Calculated properties

the reaction SiH2* → SiH* + H* on Si-terminated NbSi2(10-12) was studied in RPBE//rev-vdW-DF2 (remark: not checked against measurements), where its reaction energy (each species adsorbed separately) equals -0.31 eV. Within RPBE//rev-vdW-DF2, the reaction CH3CH2CH2CH3* → CH3CH2CH2CH2* + H* on Si-terminated C54-TiSi2(111) (remark: not checked against measurements) is found to have a reaction energy (each species adsorbed separately) of 0.44 eV. hfac ligand decomposition on Ir(211) (hfac* → CF$_{3}$C(O)CC(CF$_{3}$)O* + H*) (hfac: hexafluoroacetylacetonate) was studied in optB88-vdW//rev-vdW-DF2 (remark: not checked against measurements), where its reaction energy (each species adsorbed separately) equals -0.25 eV. the reaction Ti(CH3)(Cp)* → Ti(CH3)* + (Cp)* on Al-terminated Al3Ti(110) was studied in r2SCAN+rVV10//rev-vdW-DF2 (remark: this method puts whole depositions too far uphill), where its reaction energy (each species adsorbed separately) equals 1.25 eV. Ta(NH)I$_{4}$* → TaNI$_{4}$* + H* on the N-terminated ε-TaN(10$\bar{1}$1) surface was studied in RPBE//rev-vdW-DF2 (remark: this method puts whole depositions too far uphill), where its reaction energy (each species adsorbed separately) equals -0.88 eV. Within rev-vdW-DF2, CCHCH(O)CHCHC(a) → CCHCHC(O)CHC(a) + H(a) on the Ru(10$\bar{1}$5) facet (remark: not checked against measurements) is found to have a reaction energy (each species adsorbed separately) of -0.71 eV. Within rev-vdW-DF2//r2SCAN+rVV10, the reaction OH* + FC6H4NH2 → C6H5FN* + H2O on a-SiO$_{2}$ (4.1 OH/nm²) (slab cell with a surface area of 1.45 nm²) (remark: not checked against measurements; one patch of a glass that a learned potential made; the slab has a lower form) is found to have a reaction energy (from the separated reactants to the adsorbed products) of -0.36 eV, a reaction energy (from the separated reactants to the separated products) of 0.12 eV and a desorption energy of the gaseous product of 0.47 eV. Within r2SCAN+rVV10//rev-vdW-DF2, the reaction CH2C(N)CHO* + O* → CH2C(N)CO* + OH* on Cu(111) (remark: not checked against measurements) is found to have a reaction energy (each species adsorbed separately) of 0.37 eV. the reaction Al(CH3)2(Cp)* → Al(CH3)2* + (Cp)* on Al/Sc-terminated Al3Sc(111) was studied in rev-vdW-DF2 (remark: this method puts whole depositions too far uphill), where its reaction energy (each species adsorbed separately) equals -1.03 eV. Within r2SCAN+rVV10//rev-vdW-DF2, the reaction AlH(acac)* → AlH* + acac* on Al/Co-terminated CoAl(110) (acac: acetylacetonate) (remark: this method puts whole depositions too far uphill; the slab's lower magnetic state isn't used) is found to have a reaction energy (each species adsorbed separately) of 1.01 eV. The reaction Ru(tmm)(CO)3 → Ru(tmm)(CO)2* + CO (Ru(tmm)(CO)3 = tricarbonyl(trimethylenemethane)ruthenium) on AlN(0001), with NH2 on three in four of the top Al atoms and NH3 on the rest (1.00 nm² cell) was studied in HSE06-D3(BJ)//r2SCAN+rVV10 (remark: not checked against measurements; the polar slab has an unscreened field), where its reaction energy (from the separated reactants to the adsorbed products) equals 0.50 eV, its reaction energy (from the separated reactants to the separated products) equals 0.68 eV and its desorption energy of the gaseous product equals 0.19 eV. Within r2SCAN+rVV10//rev-vdW-DF2, the reaction CH3N(C)CH2CNCH* + O* → CH3N(C)CH2CNC* + OH* on Ni(111) (remark: not checked against measurements) is found to have a reaction energy (each species adsorbed separately) of -0.16 eV. the reaction Mo(C6H6)2* → Mo(cyclo[CCHCHCHCHCH])(C6H6)* + H* on Mo(111) was studied in rev-vdW-DF2 (remark: this method puts whole depositions too far uphill), where its reaction energy (each species adsorbed separately) equals -3.91 eV. Within optB88-vdW//r2SCAN+rVV10, the reaction Ru(C6H6)(chd) → C12H13Ru* + H* (by C-H scission; Ru(C6H6)(chd) = (benzene)(1,3-cyclohexadiene)ruthenium) on bare Pt(111) (1.07 nm² cell) (remark: not checked against measurements; its electronic state is in doubt) is found to have a reaction energy (from the separated reactants to the adsorbed products, with the surface annealed) of -2.50 eV. Within optB88-vdW//r2SCAN+rVV10, the reaction [C2H5O]* + HfCl4 → Cl* + [C2H5O]HfCl3 at a full inhibitor layer of ethanol (bound by EtOH → C2H5O* + ½ H2; 6.7 per nm²) on pristine TiN(100) (slab cell with a surface area of 1.78 nm²) (remark: not checked against measurements) is found to have a reaction energy (from the separated reactants to the separated products) of 0.29 eV. The etch step *WF3 + *F → WF4(g) (the W is an adatom, and takes F from the terrace) on W(110) with 3.5×10¹⁴ F/cm² on its terrace (A = 1.13 nm² per surface cell) was studied in r2SCAN+rVV10 (remark: not checked against measurements), where its reaction energy (to the adsorbed products, before desorption) equals 0.26 eV. Within optB88-vdW//rev-vdW-DF2, the elementary step CH$_{2}$OH* + * → HCHO* + H* on Al$_{3}$Ta(110) with Al termination (remark: not checked against measurements) is found to have a reaction energy (each species adsorbed separately) of -0.02 eV. Within rev-vdW-DF2//r2SCAN+rVV10, the reaction SiH2* → SiH* + H* (decomposition of an adsorbed fragment; the group's H moves to a surface Ge atom that is bonded to its site) bridging neighbouring atoms of two dimers in one row (Si and Si) on otherwise clean Si0.5Ge0.5(001)-2×1, strained to the lattice of Si (−2.0%) (2.36 nm² cell) (remark: not checked against measurements; one random arrangement of the alloy; the reference surface relaxed to a lower form) is found to have a reaction energy of 0.53 eV and a reaction energy (to the product, at the best site found) of 0.04 eV. The etch step H(g) → H (on its neighbour Si), with the surface's Si-Si parted (the first reaction of H• near the Si-Si dimer bond of (*O)(*Si)(*SiH)SiH; O inserted in one of its back bonds) on Si(100)-(2×1) slab fully H-capped at the dimers, one H per dimer atom (A = 1.18 nm² per surface cell) was studied in HSE06-D3(BJ)//r2SCAN+rVV10 (remark: not checked against measurements), where its reaction energy (from the separated reactants to the product) equals -0.89 eV. Within rev-vdW-DF2, the reaction MoCl5* + SiH3* → MoCl4* + SiH3Cl* on Si-terminated hexagonal MoSi2(10-11) (remark: this method puts whole depositions too far uphill; the surface itself rearranges) is found to have a reaction energy (each species adsorbed separately) of 0.42 eV. The reaction CH3* + H* → CH2* + H2(g) (elimination from an adsorbed fragment; the group's H leaves with the other site's H, and its C atom bonds to that site) at two neighbouring top atoms (Si-CH3 and Si-H) on 4H-SiC(0001) passivated with hydrogen except at the sites involved (lateral cell size 0.98 nm²) was studied in r2SCAN+rVV10 (remark: not checked against measurements), where its reaction energy (to the separated products) equals 2.71 eV, its reaction energy (to the adsorbed products, before desorption) equals 2.67 eV and its desorption energy of the gaseous product equals 0.04 eV. The etch step *AuBr + *Br → AuBr2(g) (the Au is an adatom, and takes Br from the terrace) on Au(111) with 0.9×10¹⁴ Br/cm² on its terrace (A = 1.16 nm² per surface cell) was studied in rev-vdW-DF2//r2SCAN+rVV10 (remark: not checked against measurements; its electronic state is in doubt; the open-shell product is less sure), where its reaction energy (to the separated products) equals 2.15 eV and its desorption energy of the gaseous product equals 2.51 eV. Al(CH$_{3}$)$_{3}$Cl* → Al(CH$_{3}$)$_{2}$Cl* + CH$_{3}$* on Al/Ni-terminated NiAl(110) was studied in r2SCAN+rVV10//rev-vdW-DF2 (remark: this method puts whole depositions too far uphill), where its reaction energy (each species adsorbed separately) equals -0.71 eV. *PH$_{3}$ → *PH$_{2}$ + *H on the Al/Rh-terminated RhAl(110) facet was studied in optB88-vdW//rev-vdW-DF2 (remark: not checked against measurements), where its reaction energy (each species adsorbed separately) equals -0.49 eV. Within rev-vdW-DF2, Me-amd* + SiI* formation from SiIN(C(CH$_{3}$)(NCH$_{3}$))(CH$_{3}$)* on (100)-oriented, Co/Si-terminated CoSi (Me-amd: N,N'-dimethylacetamidinate) (remark: not checked against measurements; an adsorbate has partly split; close to its periodic image, so may depend on the cell's size) is found to have a reaction energy (each species adsorbed separately) of -0.50 eV. Within optB88-vdW//rev-vdW-DF2, the reaction Ru(CH3C(O)CC(CH3)O)* → Ru* + CH3C(O)CC(CH3)O* on Ru/Si-terminated CsCl-type RuSi(110) (remark: this method puts whole depositions too far uphill) is found to have a reaction energy (each species adsorbed separately) of 0.28 eV. the surface step Al(CH$_{3}$)$_{3}$Cl* + RuCl(CO)$_{3}$* → Ru(CH$_{3}$)Cl(CO)$_{3}$* + Al(CH$_{3}$)$_{2}$Cl* on the aluminum-terminated (100) face of RuAl was studied in optB88-vdW//rev-vdW-DF2 (remark: this method puts whole depositions too far uphill; an adsorbate has partly split), where its reaction energy (each species adsorbed separately) equals 0.60 eV. Within r2SCAN+rVV10, the reaction N-H* + SiCl4 → N-SiCl3* + HCl on a-Si$_{2}$N$_{2}$O with mixed termination (1.7 NH$_{2}$ + 3.4 OH + 3.4 NH per nm²) (slab cell with a surface area of 1.18 nm²) (remark: not checked against measurements; its edge-sharing tetrahedra may be unusually reactive; one patch of a glass that a learned potential made; the slab has a lower form) is found to have a reaction energy (from the separated reactants to the separated products) of -0.10 eV. Within rev-vdW-DF2, the reaction CHNCH* → HCN* + CH* on Al/Ir-terminated IrAl(110) (remark: not checked against measurements) is found to have a reaction energy (each species adsorbed separately) of 0.44 eV. the reaction Al(CH3)(Cp)* → Al(CH3)* + (Cp)* on Al-terminated θ-CuAl2(001) was studied in optB88-vdW//rev-vdW-DF2 (remark: this method puts whole depositions too far uphill; a bond is so stretched that an adsorbate may be little more than its pieces), where its reaction energy (each species adsorbed separately) equals -0.08 eV. The reaction N-H* + benzaldehyde → N-(benzaldehyde·H)* on amorphous Si3N4 with 4.3 NH2 and 4.3 NH per nm² (1.16 nm² cell) was studied in HSE06-D3(BJ)//r2SCAN+rVV10 (remark: not checked against measurements; its edge-sharing tetrahedra may be unusually reactive; one patch of a glass that a learned potential made; the slab has a lower form), where its reaction energy (from the separated reactants to the adsorbed products) equals -1.20 eV. the elementary step HCN* + * → CN* + H* on TaSi$_{2}$(10$\bar{1}$2) with Si termination was studied in rev-vdW-DF2 (remark: not checked against measurements; the surface itself rearranges), where its reaction energy (each species adsorbed separately) equals 0.40 eV.